Simulation summary

r²SCAN run on lithium tin sulfide LiSnS2 (space group R-3m) finished: Fermi-level DOS including spin-orbit effects = 0.35 per eV per atom
r²SCAN run on scandium tantalum carbide Sc2TaC3 (space group C2/m) finished: Fermi-level DOS including spin-orbit effects = 0.40 per eV per atom, E_coh (SOC) = 7.08 eV/atom